Computed values

crystal	space group	case	method	result
Pd3CoB4	Pm	on the lattice of Fe3CoB4	PBE	N(E) within ~0.2 eV of EF 0.409 states/eV per atom
Pt2HfCo2	I4/mmm, #139	-	PBE	N(E) within ~0.2 eV of EF 0.843 states/eV per atom; spin polarisation near the Fermi level -49.41 %; maximum local spin moment 1.725 μ_B